{"formula": "amorphous InGaZnO4 of low density (5.24 g/cm³)", "case": "Ga atom (with a share of the trapped electrons; neighbours O at 1.90, 1.91 and 2.06 Å; nearest metal Zn at 2.50 Å; 1.68 Å from the defect) at an O vacancy (charge 0; the missing O was bonded to 2 Ga and 1 Zn; nearest metals Zn at 1.4 Å, Ga at 1.7 Å, Ga at 2.8 Å, Ga at 3.6 Å and In at 3.7 Å)", "xc": "LAK on r2SCAN geometries", "remark": "such values missed their lab check; a learned potential made the glass", "⁷¹Ga quadrupolar coupling constant C_Q [MHz]": -31.7, "electric field gradient asymmetry parameter": 0.58}